{"formula": "oxidative addition reaction Mo(CO)5 + HBr → MoHBr(CO)5 in the gas phase", "xc": "transition-state theory with Eckart tunneling on PW6B95-D3(BJ)//ωB97X-D3(BJ)", "remark": "the same calculation in ωB97M-V missed its lab check on rates; part of the path wasn't followed, so the barrier may be higher; overstated, as the saddle lies below the reactants; may be far slower at low pressure", "log10 of the rate constant in cm³ molecule⁻¹ s⁻¹ (100 °C, high-pressure limit)": -9.6, "log10 of the rate constant in cm³ molecule⁻¹ s⁻¹ (200 °C, high-pressure limit)": -9.9, "log10 of the rate constant in cm³ molecule⁻¹ s⁻¹ (300 °C, high-pressure limit)": -10.3, "log10 of the rate constant in cm³ molecule⁻¹ s⁻¹ (400 °C, high-pressure limit)": -10.6}
{"formula": "the transition state of the gas-phase ligand exchange Ru(Me-amd)2(CO)2 + SiH(CH3)3 → RuH(Me-amd)(CO)2 + Si(CH3)3(N(C(CH3)(NCH3))(CH3))", "case": "singlet path; Me-amd: N,N'-dimethylacetamidinate", "xc": "ωB97X-D3(BJ)", "Si-N distance (forming bond) [Å]": 2.04, "Si-N Mayer bond order (forming bond)": 0.51}
{"formula": "clean Co(0001) surface", "case": "I atom (bonded to Hf, and to 3 Co of the surface) of intact adsorbed HfI4, adsorbate coverage of 1.19 per nm²", "xc": "r²SCAN ΔSCF on r²SCAN+rVV10 geometries", "remark": "its lab check passed, but had no case like this", "core-level I 3d5/2 binding energy (from the Fermi level, calibrated to one measured line) [eV]": 620.02}
{"formula": "a-InGaZnO (In:Ga:Zn = 3:2:1)", "case": "Ga atom (bonded to 4 O at 1.81 to 1.87 Å), quenched, defect-free, sample ID 3", "xc": "r2SCAN", "remark": "such values missed their lab check; a learned potential made the glass", "quadrupole coupling C_Q of ⁷¹Ga [MHz]": -15.3, "field-gradient asymmetry η": 0.76}